Q: What does r2SCAN+U+rVV10 give for Li2CaMnI6 (R3)?
A: The closest Li–I contact distance is 2.90 angstrom, the closest Mn–I contact distance is 2.90 angstrom and the closest Ca–I contact distance is 3.08 angstrom.

Q: What does r2SCAN+U shifted to the HSE06 gap give for UGaRbBr6 (P-31c, No. 163)?
A: The real part of the refractive index at 589 nm with the electric field perpendicular to c is 1.89 and the c-axis refractive index at 589 nm is 1.80.

Q: What does r²SCAN give for Mn2BaPN (Cmcm, No. 63)?
A: The conduction-band density-of-states effective mass is 1.4 m_0, the conduction-band effective DOS at room temperature is 4.1e+19 cm^-3, the energy difference from the first conduction band to the next with the same spin is 0.46 eV, the hole effective mass mp* is 1.5 m_0, the hole DOS effective mass is 3.7 m_0 and the effective DOS Nv (T = 300 K) is 1.8e+20 cm^-3.

Q: What does r²SCAN give for PtTa2Ti (Ama2, No. 40)?
A: The free-carrier plasma energy without interband screening is 3.45 eV, the minimum unscreened ħω_p over polarizations is 3.26 eV, the position of the lowest plasmon resonance is 16.63 eV, the localized surface plasmon resonance quality factor −ε1/ε2 at 633 nm is 0.14, the percentage of solar radiation absorbed by an opaque slab is 35 % and the luminous transmittance of a 10 nm thick film is 12 %.

Q: What does r²SCAN give for Zn7Au2Pd (P3m1, No. 156)?
A: The formation energy is -0.16 eV per atom.

Task: estimate the r²SCAN result for Cu4Mg8La (I4/mmm, No. 139).
Answer: spectral reflectance R(λ) at 450 nm 60 %, spectral reflectance R(λ) at 550 nm 72 %, spectral reflectance R(λ) at 633 nm 70 % and spectral reflectance R(λ) at 650 nm 70 %

Task: estimate the r²SCAN result for Zn2NiCo (I4/mmm, No. 139).
Answer: average QTAIM charge of Co 0.02 e, average QTAIM charge of Ni -0.30 e and average QTAIM charge of Zn 0.14 e

Task: estimate the r²SCAN result for Pt6GdCe (P4/mmm, No. 123).
Answer: size of the spin moment per gadolinium atom with spin-orbit interaction included 6.98 μB

Task: estimate the r2SCAN+rVV10 result for Ga2La6NF (Fm-3m, No. 225).
Answer: σ_abs/V for a small spherical nanoparticle in water at λ = 400–700 nm 23 μm²/μm³ and σ_abs/V for a small spherical nanoparticle in water at λ = 700–1350 nm 5.0 μm²/μm³

Task: estimate the r²SCAN result for MnCrWTi (F-43m, No. 216).
Answer: closest Ti–Cr contact distance 2.59 angstrom, closest Ti–Mn contact distance 2.59 angstrom and closest W–Cr contact distance 2.59 angstrom

Task: estimate the r2SCAN+U result for BiCuO5As (P-1, No. 2).
Answer: size of the spin moment per copper atom with spin-orbit interaction included 0.73 μB

Task: estimate the r²SCAN result for SnIn4Mg7 (P-3m1, No. 164).
Answer: unscreened plasma frequency 6.85 eV, rms band velocity at the Fermi level 10.5 ×10⁵ m/s, ρ·λ 12.3 ×10⁻¹⁶ Ω m², minimum plasma frequency 5.06 eV, ωp,max 7.59 eV and resistivity–mean free path product along the best axis 10.4 ×10⁻¹⁶ Ω m²